Simulation summary

A freestanding sheet of Cu₂SnCl₆ (space group R3, #146) (N = 2 layers) was studied in HISS, where its average electron effective mass equals 0.66 mₑ.
Mg2AgGaSe4 (space group I-42m) was studied in MS2, where its average electron effective mass equals 0.17 mₑ.
Within N12, ZrTiNi2Ge2 (space group R3m) is found to have an average electron effective mass of 0.62 mₑ.
Within HSE12s, Na2Pb2S3 (space group C2/m) is found to have an average electron effective mass of 0.48 mₑ.
Within GGA-PBEsol, Au3Al3SeS5 (space group Cm) (remark: doubtful) is found to have an average electron effective mass of 0.30 mₑ.
HfZrMo₄O₁₆ (space group Pm, #6) was studied in r²SCAN, where its average electron effective mass equals 0.93 mₑ.
chalcopyrite BeCN₂ (space group I4̄2d, #122) was studied in SG4, where its average electron effective mass equals 0.38 mₑ.
Within r²SCAN, Cu₂ZnHg₃B₂Se₈ (space group C2, #5) (remark: doubtful: the gap is so narrow that the bands may be inverted) is found to have an average electron effective mass of 0.05 mₑ.
Within HISS, MgZn₄S₄Te (space group R3m, #160) is found to have an average electron effective mass of 0.21 mₑ.
Ba₂SrZr₂PbO₉ (space group P3̄m1, #164) was studied in r²SCAN, where its average electron effective mass equals 0.65 mₑ.
Ag6AsPO8 (space group R3) was studied in mBJ, where its average electron effective mass equals 0.49 mₑ.
NaZn₂GaO₄ (space group I4̄2m, #121) was studied in GGA-PBEsol, where its average electron effective mass equals 0.23 mₑ.